DFT results

Within r2SCAN, the GaCoMn (01-11) surface [P3m1] is found to have an E_surf of 1.92 J m-2.
the ZnHf2N (20-21) surface [P63/mmc] was studied in r2SCAN, where its E_surf equals 1.84 J m-2.
The (110) surface of AgMg2AlTe4 [I-42m] was studied in r2SCAN+rVV10, where its E_surf equals 0.46 J m-2.
the Pt12Si5 (101) surface [I4/m] was studied in r2SCAN (remark: perhaps lowered by a distortion), where its E_surf equals 1.34 J m-2.
Within r2SCAN+rVV10, the Cd2CaTe3 (33-1) surface [Cc] is found to have an E_surf of 0.38 J m-2.
Within r2SCAN+rVV10, the TlSeS (20-1) surface [C2] is found to have an E_surf of 0.15 J m-2.
the PtPdB (010) surface [Fdd2] was studied in r2SCAN, where its E_surf equals 1.37 J m-2.
The (111) surface of CaBi2 [Cmcm] was studied in r2SCAN+rVV10 (remark: perhaps lowered by a distortion), where its E_surf equals 0.63 J m-2.
the ordered Hg0.8Zn0.2Se (11-20) surface [R3m] was studied in r2SCAN, where its E_surf equals 0.20 J m-2.
Within r2SCAN, the MnTi3 (310) surface [Fm-3m] is found to have an E_surf of 1.97 J m-2.
Within r2SCAN+rVV10, the cotunnite-type SrH2 (011) surface [Pnma] is found to have an E_surf of 0.69 J m-2.
the ordered Cd0.2Zn0.8S (01-11) surface [P3m1] was studied in r2SCAN (remark: may be polar), where its E_surf equals 0.56 J m-2.
Within r2SCAN, the Zn3Sr2As2O2 (103) surface [I4/mmm] is found to have an E_surf of 0.74 J m-2.
the YGe2 (061) surface [Cmmm] was studied in r2SCAN, where its E_surf equals 0.74 J m-2.
Within r2SCAN, the (010) surface of Na3HgF7 [P1] (remark: may be polar) is found to have an E_surf of 0.24 J m-2.
the ZnAgSr3 (10-1) surface [P21/m] was studied in r2SCAN, where its E_surf equals 0.50 J m-2.
Within r2SCAN+rVV10, the SnMgCu2Te4 (211) surface [I-4] is found to have an E_surf of 0.52 J m-2.
Within r2SCAN, the melilite-type ZnCa2Ge2O7 (001) surface is found to have an E_surf of 0.99 J m-2.
Within r2SCAN+rVV10, the SnPt2Li2 (11-22) surface [P-3m1] is found to have an E_surf of 0.87 J m-2.
the Ca8N5 (311) surface [F-43m] was studied in r2SCAN, where its E_surf equals 0.75 J m-2.
Within r2SCAN, the Co3Fe8TiHo (013) surface [Imm2] is found to have an E_surf of 2.33 J m-2.
Within r2SCAN+rVV10, the La2OSe2 (100) surface [P21/c] is found to have an E_surf of 0.81 J m-2.
Within r2SCAN+rVV10, the ordered Sn0.125Ge0.875Te (01-15) surface [R3m] is found to have an E_surf of 0.37 J m-2.
the Sn2Zn2SbP3 (001) surface [C2] was studied in r2SCAN+rVV10, where its E_surf equals 0.79 J m-2.